- monoclinic C$_{8}$H$_{6}$Br$_{2}$Cl$_{2}$CuN$_{4}$ in P2$_{1}$/c: r²SCAN+rVV10 bulk modulus 16 GPa
- tetragonal La$_{2}$Ni$_{4}$GaSi$_{3}$ in P$\bar{4}$m2: DFT-r2SCAN nearest neighbours (Ni–Si) 2.36 Å, nearest neighbours (Ni–Ga) 2.42 Å, nearest neighbours (La–Ni) 3.13 Å
- TlLa(SO3)2 in C2/c: DFT-r2SCAN electrons per atom (filled shells, La 4f) 0.2, band centre from the valence band top (filled shells, La 4f) -3.19 eV, electrons per atom (filled shells, S 3p) 2.1, band centre from the valence band top (filled shells, S 3p) -5.63 eV, electrons per atom (filled shells, O 2p) 4.8, band centre from the valence band top (filled shells, O 2p) -3.71 eV
- C15H10BrClO3S in P-1: r²SCAN+rVV10 mean electron mass 7.80 electron masses
- tetragonal Y$_{2}$Rh$_{3}$IrP$_{4}$ in P$\bar{4}$m2: DFT-r2SCAN volume 16 Å³ per atom
- tetragonal BaRhGa$_{6}$ in P4/mmm: DFT-r2SCAN colour CIELAB (L*) 80, colour CIELAB (a*) 3, colour CIELAB (b*) 6, colour CIELAB (C*) 7
- tetragonal LaSc$_{5}$In$_{4}$ in P4/mmm: DFT-r2SCAN permittivity at 633 nm (ε1) -0.89, permittivity at 633 nm (ε2) 22
- orthorhombic MgPdZn$_{2}$ in Pmmn: DFT-r2SCAN wavelength (dip in reflectance) 480 nm, reflectance (dip in reflectance) 49 %